compound; space group; case; functional; remark; result
monoclinic HfO2; P2_1/c, no. 14; Au replacing Hf (Au_Hf), charge -3, Au relaxed off the site, like an interstitial beside a vacancy, no free-carrier scattering, 1e20 defects/cm³; r2SCAN + T-matrix and Boltzmann transport; "this method missed its lab check on dopants that give free carriers; the defect's scattering is probably a little low; the host's anharmonic force constants fit less well than usual"; "average phonon-defect scattering rate at 1.5 THz due to force-constant changes only 61 ns⁻¹; average phonon-defect scattering rate at 2 THz due to force-constant changes only 170 ns⁻¹; average phonon-defect scattering rate at 3 THz due to force-constant changes only 120 ns⁻¹; average phonon-defect scattering rate at 4 THz due to force-constant changes only 110 ns⁻¹; average phonon-defect scattering rate at 6 THz due to force-constant changes only 140 ns⁻¹; average phonon-defect scattering rate at 8 THz due to force-constant changes only 160 ns⁻¹"
α-cristobalite SiO2(101) with a single-silanol density of 4.9 nm⁻²; -; "reaction O-H* + O-Sn(NMe2)3* → (O)2Sn(NMe2)2* + HNMe2 (later ligand exchange; following O-H* + Sn(NMe2)4 → O-Sn(NMe2)3* + HNMe2; the grafted Sn is bonded to one O of the surface), 1.63 nm² cell"; HSE06-D3(BJ)//r2SCAN+rVV10 with a ωB97M-V cluster correction; "r2SCAN+rVV10 missed its lab check on barriers; a higher saddle may lie on the way; the saddle covers only a later part of the step; the saddle covers only part of the step"; reverse energy barrier from the product state before desorption 0.38 eV